First-principles data

With r²SCAN+rVV10, we obtain for C4H13NO6P2Zn (P-1) an electron effective mass parallel to the layers of 1.3 m_0, a DOS effective mass m_d* of the conduction band of 1.6 m_0, an effective density of states in the conduction band at 300 K of 5.2e+19 cm^-3, an energy offset of the second conduction band from the first of 0.79 eV, an effective hole mass of 5.0 m_0 and an effective hole mass in the layer plane of 3.3 m_0.
With r²SCAN+U, we obtain for NiSbAsO6 (P-31c) a Néel transition temperature of 16 K, a mean-field ordering temperature of 22 K, a paramagnetic Curie–Weiss temperature of -22 K, a magnon bandwidth of 5.8 meV and a speed of the fastest magnons of 3.8 km s⁻¹.
Calculations on CaLa3Pd12 (P4/mmm) with r2SCAN yield a cell volume per atom of 18.2 Å³/atom.
With r2SCAN, we obtain for SrCeAlS4 (P21/m) a closest Al–S contact distance of 2.22 angstrom, a closest Ce–S contact distance of 2.86 angstrom and a closest Sr–S contact distance of 2.96 angstrom.